Simulation summary

* HfZrMo2S8 (Pm): GFN1-xTB (tight binding) (remark: doubtful: it relaxed to a cell whose proportions differ from the given one's by over 8%) calculated bandgap energy 0.43 eV
* ordered Sn0.1Ge0.9 (Cm), Si atom occupying a Ge lattice site (Si_Ge) (site 8 of 9), 1 in 27: GGA-PBE density of states N(E) averaged over approximately EF ± 0.4 eV 0.061 states/eV per atom